Computed values

Compound, Space group, System, Functional, Remark, Result
"hydroxylated monoclinic HfO2(-111), with 2.3 terminal OH and 2.3 bridging OH per nm²", -, "Si atom (bonded to 3 I, and to O of the surface) of intact adsorbed SiI4, coverage 0.76 per nm²", PBEsol ΔSCF on r²SCAN+rVV10 geometries, "its lab check passed, but had no case like this; partly dissociated, with a bond stretched by over 18%; at best metastable, as a reacted form is lower", "EB(Si 2p3/2) (adsorbate-free surface E_vac = 0, calibrated to one experimental line) 107.64 eV"
4H-silicon carbide, -, "Si_{C}–C_{i} pair, 4H polytype, charge +1, spin 1/2, on the quasi-cubic site of C, about Cs symmetry, nucleus: C with 4 Si at 1.85 to 1.89 Å, 3.97 Å from the atom with the most spin, mean of 2 alike", HSE06, this charge is never the stable one, smallest-magnitude principal value of the ¹³C hyperfine tensor 7.95 MHz; intermediate-magnitude principal value of the ¹³C hyperfine tensor 8.05 MHz; A(¹³C) principal value (largest in magnitude) 12.6 MHz; core-polarization contribution to the ¹³C isotropic hyperfine coupling constant -1.28 MHz
RuAl, Pm-3m, "Ti-Ti pair (Ti on Al's site), CsCl type structure, 108-site supercell, 4.24 Å apart, on lattice sites 4.22 Å apart, sharing 2 host neighbours", r²SCAN, not checked against measurements, "E_bind (> 0 attractive, < 0 repulsive) -0.033 eV"
beta-Si3N4, P63/m, "Rh on Si's site, charge +1, no free-carrier scattering, 1e20 defects/cm³, 300 K, relaxation-time approximation", PBEsol (partly with r²SCAN force constants) + T-matrix and Boltzmann transport, the same calculation in r2SCAN missed its lab check on dopants that give free carriers; the defect's scattering is probably a little low; may not be converged in the phonon mesh; this method makes the pure crystal's conductivity far too high, frequency below which phonons contribute 50% of κL 4.0 THz; phonon mean free path (MFP) at which cumulative κ reaches 50% of the total 44 nm